Calculated properties

We ran DD-r²SCAN on a Zn substitutional on Y (Zn$_\text{Y}$) in cubic yttrium oxide (6-coordinate Y site, mean Y–O bond length 2.28 Å, spin-only moments 3 μB (charge +2) and 2 μB (charge +1), charge +2 in a higher-lying local minimum) (remark: the same atoms are lower as another defect; the host itself traps this carrier about as well) and found that its transition level above valence band (+2/+1) is 0.72 eV and its transition level below conduction band (+2/+1) is 6.10 eV.

We ran PBEsol on HSE06 geometries on an Ir substitutional on Al (Ir$_\text{Al}$) in wurtzite aluminum nitride (charge 0, spin 1, about C3v symmetry, nucleus: Ir with 4 N at 2.06 to 2.07 Å, part of the defect and with the most spin) (remark: transition-metal guests' couplings missed their lab check; the orbital term is left out, and may be large; the isotropic part lacks core polarization) and found that its axial ¹⁹³Ir hyperfine coupling b (A∥ = a + 2b) is -19.9 MHz.

We ran harmonic transition-state theory on rev-vdW-DF2 on decomposition of CH$_{4}$* to CH$_{3}$* + H* on Al/Co-terminated CoAl(110) preloaded with 7.7 CH$_{3}$/nm² (cell cross-section 0.91 nm^2) (remark: this method missed its lab check on clean surfaces' barriers; the program warned about an electronic state; the barrier may be too high, as the path starts above the reactants' lowest state) and found that its log10 of the backward rate constant in s⁻¹ (300 °C, per site at unit coverages) is 8.6.

We ran ωB97M-V//ωB97X-D3(BJ) on the gas-phase dissociation Mg(SiMe3)Cl⁺ → Mg(SiMe3)⁺ + Cl (remark: not checked against measurements) and found that its dissociation energy at 0 K is 2.59 eV.

We ran r²SCAN molecular dynamics on the recoil ejection of CuCl from the surface of copper (111) (clean starting surface, added chlorine coverage 9.1 nm⁻²) (collective kick of the CuCl unit (shared ligands in) along the surface normal, outward, 9 Cu–Cu, 2 Cu–Cl and 2 Cl–Cu bonds to the surface, Cu at −1.60 Å relative to the highest atom, 0.66 nm² cell, 0 K, one 5.297 eV trajectory) and found that its kinetic energy of the CuCl along the normal (at 16.43 fs) is 4.68 eV, its kinetic energy of the CuCl along the normal (at 33.85 fs) is 3.70 eV, its kinetic energy of the CuCl along the normal (at 54.49 fs) is 3.16 eV, its kinetic energy of the CuCl along the normal (at 76.49 fs) is 2.85 eV, its kinetic energy of the CuCl along the normal (at 97.16 fs) is 2.46 eV and its kinetic energy of the CuCl along the normal (at 120.81 fs) is 1.97 eV.

We ran DFT-r2SCAN on Co substituting for Ti at the coherent interface of C54 TiSi2(001) with O-terminated α-quartz SiO2(0001) (one solute atom per 0.59 nm², matched at 1:1 surface cells, rotated by 0.1°, SiO2 strained by -2.9% and -3.4%, with a the shortest axis and c the longest) (remark: not checked against measurements; an idealized interface, with no sites tried inside the SiO2) and found that its segregation energy from a substitutional site in bulk TiSi2 (negative if bound) (most stable site) is -1.07 eV.

When the reaction O-Al(iBu)2* + NH3 → O-Al(iBu)(NH2)* + isobutane (co-reactant's ligand exchange; following O-H* + Al(iBu)3 → O-Al(iBu)2* + isobutane; the grafted Al is bonded to one O and one OH of the surface) on α-cristobalite SiO2(101) with 4.9 single silanols per nm² (1.63 nm² cell) is calculated with r²SCAN+rVV10, the highest occupied level of the slab (before the step, relative to vacuum) is -5.92 eV, the lowest unoccupied level of the slab (before the step, relative to vacuum) is -1.65 eV and the change in the cell's outward dipole (at the transition state, from the surface before the step) is 0.69 e Å.

We ran harmonic transition-state theory on RPBE//rev-vdW-DF2 on the reaction RhH(PF3)4* → RhH(PF3)3* + PF3* on Rh(111) precovered with 5.7 NH per nm² (1.57 nm² cell) (remark: an adsorbed state may be short-lived; may be too fast, as any rise to the separated fragments isn't counted; the reactant is unbound in this method, so this means little) and found that its log10 of the forward rate constant in s⁻¹ (200 °C) is 10.9, its log10 of the forward rate constant in s⁻¹ (300 °C) is 11.2 and its log10 of the forward rate constant in s⁻¹ (400 °C) is 11.4.